We ran DFT-r2SCAN on monoclinic Mg₄GeS₆ (space group Cc) and found that its electron effective mass is 0.36 mₑ.

We ran r2SCAN+rVV10 shifted to the HSE06 gap on NbTcS4 (space group Pm) and found that its theoretical absorption onset energy minus bandgap is 0.97 eV, its direct absorption onset at α = 10 μm⁻¹ is 2.02 eV and its η_max of an ideal 0.5 μm thick solar cell (direct transitions only) is 10.0 %.

We ran DFT-r2SCAN on BiScO3 (space group Pcca) and found that its number of electrons in occupied 6s states per Bi atom is 1.7, its occupied Bi 6s band center relative to the valence band maximum is -8.24 eV, its number of electrons in occupied 6p states per Bi atom is 1.4, its occupied Bi 6p band center relative to the valence band maximum is -3.59 eV, its number of electrons in occupied 3d states per Sc atom is 1.2 and its occupied Sc 3d band center relative to the valence band maximum is -2.46 eV.

When triclinic Cr(NH₃)₂HP₂O₇·3H₂O (space group P1̄) is calculated with r2SCAN+U+rVV10 shifted to the HSE06 gap, the refractive index in the long-wavelength limit is 1.57, the electronic contribution to the dielectric constant is 2.45, the refractive index at 589 nm is 1.58, the long-wavelength birefringence is 0.018, the birefringence value (Δn) at λ = 589 nm is 0.020 and the V-number is 68.

When orthorhombic Sr₂GaRhO₅ (space group Cmc2₁) is calculated with r2SCAN shifted to the HSE06 gap, the direct absorption onset at α = 1 μm⁻¹ is 3.23 eV, the theoretical absorption onset energy minus bandgap is 0.19 eV, the direct absorption onset at α = 10 μm⁻¹ is 3.68 eV, the direct absorption coefficient at 589 nm is 0.00 per μm and the η_max of an ideal 0.5 μm thick solar cell (direct transitions only) is 2.6 %.

We ran DFT-r2SCAN on Ca2RuGe2 (space group C2/m) and found that its bare intraband plasma frequency ħω_p is 2.63 eV, its minimum principal-axis bare plasma energy ħω_p,min is 1.97 eV, its lowest bulk plasmon energy is 15.01 eV, its solar absorptance at zero transmittance is 53 %, its visible light transmission (VLT) through a 10 nm film is 34 % and its width of the hyperbolic frequency range is 0.00 eV.

When orthorhombic La₂AlSi (space group Pmc2₁) is calculated with DFT-r2SCAN, the PDOS(EF) of lanthanum 5d orbitals per eV per atom of La is 0.59, the PDOS(EF) of lanthanum 4f orbitals per eV per atom of La is 0.047, the PDOS(EF) of aluminum 3p orbitals per eV per atom of Al is 0.27 and the PDOS(EF) of silicon 3p orbitals per eV per atom of Si is 0.11.

We ran DFT-r2SCAN on orthorhombic Ni₂AuSn (space group Pmmn) and found that its N(EF) with SOC is 0.51 per eV per atom.

When monoclinic Y₅GaS₅ (space group C2/m) is calculated with DFT-r2SCAN, the nearest-neighbour bond length d(Y–S) is 2.73 Å and the nearest-neighbour bond length d(Y–Ga) is 2.79 Å.

We ran DFT-r2SCAN on cubic Cs₄RbCd₃F₁₂ (space group Im3̄m) and found that its net magnetic moment μ is 0.1 μ_B/atom.

We ran DFT-r2SCAN on Na14Mg2O9 (space group P-3) and found that its electric field gradient Vzz at Mg is -0.129 ×10²¹ V/m², its asymmetry parameter of the electric field gradient at Mg is 0.00, its magnitude of CQ(Mg) is 0.622 MHz and its highest pure quadrupole resonance frequency of magnesium is 0.186 MHz.

When orthorhombic Sc₂Cu₂Si₃ (space group Cmcm) is calculated with DFT-r2SCAN, the volume per atom is 15 Å^3/atom.

When monoclinic Tl₃AmS₃ (space group P2₁/m) is calculated with r2SCAN+rVV10, the plasma energy ħω_p is 1.04 eV, the Fermi velocity vF (rms) is 1.76 ×10⁵ m/s, the interconnect figure of merit ρλ is 89.5 ×10⁻¹⁶ Ω m², the smallest principal plasma frequency is 0.37 eV, the maximum plasma frequency is 1.70 eV and the product of bulk resistivity and mean free path (ρ0λ) along the optimal axis is 34.9 ×10⁻¹⁶ Ω m².

We ran DFT-r2SCAN on tetragonal Nb₂RuPtSn₂ (space group I4̄2d) and found that its formation enthalpy is -0.5 eV per atom.

We ran r2SCAN+rVV10 on Fr2SiS4 (space group C2/m) and found that its E_above_hull is 0.0 meV per atom, its mass density is 4.43 g/cm^3 and its formation energy with SOC is -1.142 eV per atom.

We ran DFT-r2SCAN on tetragonal ScNiRhSi₃ (space group I4/mmm) and found that its PDOS(EF) of scandium 3d orbitals per eV per atom of Sc is 0.71, its PDOS(EF) of nickel 3d orbitals per eV per atom of Ni is 0.21, its PDOS(EF) of rhodium 4d orbitals per eV per atom of Rh is 0.28 and its PDOS(EF) of silicon 3p orbitals per eV per atom of Si is 0.19.